Computed values

Task: estimate the r2SCAN result for Co₃Pd₄ (space group C2/m).
Answer: elongation of the equilibrium shape 1.01, flatness of the equilibrium shape 1.01, mean surface energy of the equilibrium shape 1.69 J/m², formation energy of a 5 nm particle 0.219 eV per atom and sphericity of the equilibrium shape 0.93

Task: estimate the r2SCAN+D4 result for SbTe₂ (space group P3̄m1).
Answer: elongation of the equilibrium shape 1, flatness of the equilibrium shape 1.16, formation energy of a 5 nm particle 0.012 eV per atom and sphericity of the equilibrium shape 0.95

Q: What does r2SCAN+rVV10 give for Cd₂TeS (space group I4̄2d)?
A: The elongation of the equilibrium shape is 1, the flatness of the equilibrium shape is 1.01, the share of the equilibrium shape on its main form of face is 64 %, the mean surface energy of the equilibrium shape is 0.452 J/m², the formation energy of a 5 nm particle is -0.522 eV per atom and the sphericity of the equilibrium shape is 0.91.

Task: estimate the r2SCAN result for Ta₃Ag₂N (space group P4₁32).
Answer: elongation of the equilibrium shape 1, flatness of the equilibrium shape 1, mean surface energy of the equilibrium shape 2.17 J/m², formation energy of a 5 nm particle -0.031 eV per atom and sphericity of the equilibrium shape 0.98

Q: What does r2SCAN give for Hf₂Al (space group I4/mcm)?
A: The elongation of the equilibrium shape is 1, the flatness of the equilibrium shape is 1.026, the mean surface energy of the equilibrium shape is 1.97 J/m², the formation energy of a 5 nm particle is -0.002 eV per atom and the sphericity of the equilibrium shape is 0.97.

Q: What does r2SCAN give for HfTi₂N₂ (space group Immm)?
A: The elongation of the equilibrium shape is 1.05, the flatness of the equilibrium shape is 1.011, the share of the equilibrium shape on its main form of face is 65 %, the mean surface energy of the equilibrium shape is 1.90 J/m² and the formation energy of a 5 nm particle is -1.465 eV per atom.

Task: estimate the r2SCAN result for NaAc₃Pt₈ (space group R3m).
Answer: elongation of the equilibrium shape 1, flatness of the equilibrium shape 1.01, share of the equilibrium shape on its main form of face 33 %, mean surface energy of the equilibrium shape 1.22 J/m², formation energy of a 5 nm particle -0.807 eV per atom and sphericity of the equilibrium shape 0.98

Task: estimate the r2SCAN result for WNiP (space group P-62m).
Answer: elongation of the equilibrium shape 1.01, flatness of the equilibrium shape 1, mean surface energy of the equilibrium shape 1.78 J/m², formation energy of a 5 nm particle -0.181 eV per atom and sphericity of the equilibrium shape 0.94